HfTi3 [P63/mmc] by r2SCAN meta-GGA -> average interband ε_2 from 800 to 2500 nm 38.5, mean absorption cross section per unit volume of a small sphere in water at wavelengths from 700 to 1350 nm 3.8 μm² per μm³, mean absorption cross section per unit volume of a small sphere in water at wavelengths from 400 to 700 nm 12.5 μm² per μm³
orthorhombic Ti5ON4 [Immm, no. 71] by r2SCAN meta-GGA -> average interband ε_2 from 800 to 2500 nm 14.2, mean absorption cross section per unit volume of a small sphere in water at wavelengths from 700 to 1350 nm 1.83 μm² per μm³, mean absorption cross section per unit volume of a small sphere in water at wavelengths from 400 to 700 nm 52.8 μm² per μm³
orthorhombic CaCuAl4 [Cmcm, no. 63] by r2SCAN+rVV10 -> average interband ε_2 from 800 to 2500 nm 42.4, mean absorption cross section per unit volume of a small sphere in water at wavelengths from 700 to 1350 nm 4.2 μm² per μm³, mean absorption cross section per unit volume of a small sphere in water at wavelengths from 400 to 700 nm 9.9 μm² per μm³
hexagonal Ni2BiTe [P-6m2, no. 187] by r2SCAN+rVV10 -> average interband ε_2 from 800 to 2500 nm 55.2, mean absorption cross section per unit volume of a small sphere in water at wavelengths from 700 to 1350 nm 4.17 μm² per μm³, mean absorption cross section per unit volume of a small sphere in water at wavelengths from 400 to 700 nm 18.7 μm² per μm³
orthorhombic Sc4PtGe3 [Pmm2, no. 25] by r2SCAN meta-GGA -> average interband ε_2 from 800 to 2500 nm 33.2, mean absorption cross section per unit volume of a small sphere in water at wavelengths from 700 to 1350 nm 5.8 μm² per μm³, mean absorption cross section per unit volume of a small sphere in water at wavelengths from 400 to 700 nm 16.6 μm² per μm³
orthorhombic NbRhGe [Pnma, no. 62] by r2SCAN meta-GGA -> average interband ε_2 from 800 to 2500 nm 43.1, mean absorption cross section per unit volume of a small sphere in water at wavelengths from 700 to 1350 nm 3.3 μm² per μm³, mean absorption cross section per unit volume of a small sphere in water at wavelengths from 400 to 700 nm 11.5 μm² per μm³
monoclinic ZrTa3N6 [P21/m, no. 11] by r2SCAN meta-GGA -> average interband ε_2 from 800 to 2500 nm 9.5, mean absorption cross section per unit volume of a small sphere in water at wavelengths from 700 to 1350 nm 6.0 μm² per μm³, mean absorption cross section per unit volume of a small sphere in water at wavelengths from 400 to 700 nm 6.3 μm² per μm³
orthorhombic YNiGe2 [Cmcm, no. 63] by r2SCAN+rVV10 -> average interband ε_2 from 800 to 2500 nm 26.9, mean absorption cross section per unit volume of a small sphere in water at wavelengths from 700 to 1350 nm 6.8 μm² per μm³, mean absorption cross section per unit volume of a small sphere in water at wavelengths from 400 to 700 nm 15.5 μm² per μm³